DFT results

vdW-DF-C09 run on GeRhTe3, neutral Rh vacancy in a sheet, 30-atom cell (remark: doubtful: a missing or small moment may come from starting with too little spin, or none) finished: workfunction = 4.91 eV